Mg substituting for Cu at the Σ5 (210)[001] symmetric tilt grain boundary in fcc Cu, one Mg atom per 0.14 nm² of boundary, pulled along its normal at 0 K with the lateral lattice held, 30-site bicrystal 3.6 Å across at its narrowest with boundaries 12 Å apart by r2SCAN → mean transverse (lateral) stress at maximum normal stress, positive in tension 7.9 GPa, boundary-plane shear stress at maximum normal stress 0.0 GPa